First-principles data

Calculations on Ag on In's site in bixbyite In2O3 in Ia-3 (charge +1, spin 1/2, on the In site with 6 O at a mean 2.18 Å, about Ci symmetry, nucleus: In with 6 O at 2.12 to 2.26 Å, 3.34 Å from the atom with the most spin, mean of 2 alike) with hybrid DFT (HSE06) yield a quadrupole coupling eQVzz/h of ¹¹⁵In of 145 MHz, a field-gradient asymmetry η of 0.76, a net spin on the atom (in its Voronoi cell) of -0.001 electrons and a net s spin on the atom (in its PAW sphere) of -0.001 electrons.